## Sr8Zr3TiGe4O24 in Pm-3m
PBE0 results
magnetization M: 0.00 μB per atom

## ScOI in Pmmn
r2SCAN+rVV10 results
calculated smallest direct gap: 2.49 eV